Calculated properties

r²SCAN shifted to the HSE06 gap with spin–orbit coupling predicts that PbRbI2F [P4/mmm, no. 123] has a long-wavelength refractive index of 2.26, a high-frequency dielectric constant of 5.13, a 589 nm refractive index of 2.53, an optical anisotropy Δn in the long-wavelength limit of 0.632, a Δn at 589 nm of 0.926 and a lowest photon energy with direct absorption coefficient α_dir ≥ 1 μm⁻¹ of 1.15 eV.